Compound, Symmetry, Case, Functional, Remark, Misfit volume per P solute atom with respect to the pure host [Å³]
AlN, #186, "ordered alloy formed by replacing 1 out of every 8 N atoms with P, hexagonal wurtzite, P3m1-symmetric Al8N7P simulation cell with no net charge", r²SCAN, good to about 1 Å³, 16.0